Computed values

Ti-In compound TiIn, (001) surface slab, approximately 10 Å in thickness, {10-10}-oriented in the parent hexagonal frame, cadmium in place of the outermost indium / PBEsol+DMFT / largest lasting moment of a d shell in the paramagnet: 0.930 μB / largest instantaneous moment of a d shell: 1.899 μB / mass enhancement of the quasiparticles: 1.686